Calculated properties

DFT-r2SCAN gives N replacing C (N_C) (4-fold site) in GeSi3C3Sn [Amm2, #38] (1 in every 12 substituted) a density of states within about 0.4 eV of the Fermi level of 0.062 states/eV per atom. DFT-PBEsol predicts that the Au5CuBi4 (110) surface [I4, #79] (film thickness 12.1 Å) has a surface energy of 0.54 J/m².